formula	symmetry	method	theoretical excess of the least direct gap over the band gap by G0W0 with spin-orbit coupling [eV]
AgGaTeSe	Cc	G0W0@r²SCAN (with r²SCAN's spin-orbit coupling added)	0.00